Computed values

According to rev-vdW-DF2 on r²SCAN+rVV10 geometries, one Zr atom on a free-standing trigonal-prismatic (1H) MoTe2 monolayer missing one Te atom from its upper face (remark: the same calculation in r2SCAN+rVV10 missed its lab check) has a binding strength at the deepest site, measured from the isolated atom (positive if bound) of 7.11 eV, a transition-state energy for penetration relative to the free atom of -2.38 eV, an energy relative to an adatom on the pristine sheet at its deepest site of -4.72 eV and a ΔE_TS for passing through the sheet (ref. adatom on pristine sheet) of 0.01 eV.

At the r2SCAN level, an In atom (bonded to 5 O; to 6 O without the defect; 2.64 Å from the defect) at an O vacancy (charge +2; the missing O was bonded to 3 In and 1 Zn; nearest metals Zn at 2.1 Å, In at 2.5 Å, In at 2.6 Å, In at 2.8 Å and Zn at 3.1 Å) in non-crystalline In–Ga–Zn oxide with [In]:[Ga]:[Zn] = 5:1:3 (remark: such values missed their lab check, which had only other elements; a learned potential made the glass; includes a lasting rearrangement of the glass) shows a nuclear quadrupole interaction constant C_Q(¹¹⁵In) of -252 MHz and an asymmetry parameter η of the electric field gradient tensor of 0.21.

At the LAK on r²SCAN geometries level, a Ga atom (bonded to 5 O; 3.58 Å from the defect) at an O vacancy (charge +2; the missing O was bonded to 1 In and 3 Ga; nearest metals Ga at 2.2 Å, Ga at 2.3 Å, Ga at 2.3 Å, In at 2.7 Å and Ga at 3.0 Å) in amorphous In-Ga oxide (In:Ga = 1:1) (remark: such values missed their lab check; a learned potential made the glass) shows a ⁷¹Ga NMR quadrupolar coupling parameter C_Q of -13.7 MHz.

At the r²SCAN+rVV10 level, the band of the skeletal bend at C bonded to O and Ru (mixed with the skeletal bend at Ru bonded to six C and O; the lower in wavenumber of 2 such; one mode per cell) at the reacting site after the step Ru(chd)(CO)3 → Ru(chd)(CO)2* + CO (chd = 1,3-cyclohexadiene) on hydroxylated α-Al2O3(0001) slab bearing 15.3 bridging OH per square nanometer of surface (1.4 nm² cell) (remark: the product may have lower forms; less sure, as it couples to atoms that were held) shows a contribution of the assigned motion to the band of 43 %.

At the G0W0@ωB97X-D3(BJ)//ωB97X-D3(BJ) level, gaseous SiMeCl2 (name: dichloro(methyl)silicon) (remark: not checked against measurements) shows an ionisation energy of occupied level 13, counted from the highest, degenerate levels grouped of 25.1 eV and an ionisation energy of occupied level 14, counted from the highest, degenerate levels grouped of 25.9 eV.

According to r²SCAN on HSE06 geometries, Al on Si's site next to interstitial H in ZrSiO4 in I41/amd (charge +1, spin 1/2, about C1 symmetry, nucleus: O with 1 Si at 1.63 Å and 2 Zr at 2.13 to 2.34 Å, 2.68 Å from the atom with the most spin) has an e²qQ/h for ¹⁷O of 2.81 MHz and a spin density integrated over the atom's Voronoi cell of 0.078 electrons.

At the PBEsol on HSE06 geometries level, a nearest-neighbor Mg_Ti–V_O pair in rutile titania (charge -1, spin 1/2, about C1 symmetry, nucleus: Ti with 6 O at 1.88 to 2.02 Å, 2.93 Å from the atom with the most spin) shows a spin density integrated over the atom's Voronoi cell of 0.090 electrons.

According to ωB97X-D3(BJ), the gas-phase adduct of In(OH)Cl2 with H2O preceding protonolysis to In(OH)2Cl and HCl (singlet) has a r_H–Cl (bond formed during the reaction) of 3.17 Å and a H-Cl Mayer bond order (bond formed by the reaction) of 0.00.

At the r2SCAN level, an O atom (neighbours Ga at 1.87 Å (which has 4 O), Ga at 1.94 Å (6 O), Ga at 1.94 Å (3 O); 2.71 Å from the defect) at interstitial H (charge -1; as H on metal; nearest metals Ga at 1.5 Å, Ga at 2.6 Å, Ga at 3.4 Å, Ga at 3.4 Å and Ga at 3.5 Å) in Ga2O3 in the amorphous phase (remark: such values missed their lab check; a learned potential made the glass; usually not the lowest form at this charge) shows a ¹⁷O C_Q of 6.43 MHz and an asymmetry parameter η of the electric field gradient tensor of 0.35.

According to HSE06 on r²SCAN geometries, an O atom (bonded to 4 In; 3.39 Å from the defect) at interstitial H (charge +1; as a hydroxyl; nearest metals In at 2.5 Å, In at 2.6 Å, In at 2.6 Å, In at 2.7 Å and In at 3.2 Å) in non-crystalline In–Ga–Zn oxide with [In]:[Ga]:[Zn] = 10:1:1 (remark: such values missed their lab check; a learned potential made the glass) has a ¹⁷O C_Q of -2.52 MHz.

At the r2SCAN level, arsenic-doped In2O3 (Ia-3) containing 9.5×10²⁰ cm⁻³ of substitutional As_In (3.12% of that sublattice) (periodic array of neutral dopants, site beside 6 O, at the undoped r2SCAN lattice, site symmetry 1) (remark: not checked against measurements; another form is close in energy, and other methods may prefer it) shows a mean As nearest-neighbour bond length of 2.210 Å, a shortest As nearest-neighbor distance of 1.887 Å, a max. As NN distance of 2.672 Å, an As displacement from the substitutional site of 0.20 Å, an average nearest-neighbor distance of the replaced atom in the undoped crystal of 2.189 Å and an average relative lattice constant change expected on relaxing the supercell of 0.024 %.

At the r2SCAN level, an O atom (bonded to 1 In and 3 Zn; 2.52 Å from the defect) at an O vacancy holding one H (charge -1; as H on metal; the missing O was bonded to 2 In and 2 Zn; nearest metals Zn at 2.1 Å, In at 2.2 Å, In at 2.3 Å, Zn at 2.8 Å and Zn at 3.0 Å) in non-crystalline In-Zn oxide of metal composition In:Zn = 1:3 (remark: such values missed their lab check; a learned potential made the glass; it may ionize in a larger cell; metals trap two of the electrons, and in HSE06 such forms are almost never as stable as charge +1) shows a ¹⁷O C_Q of 2.22 MHz and an asymmetry parameter η of the electric field gradient tensor of 0.42.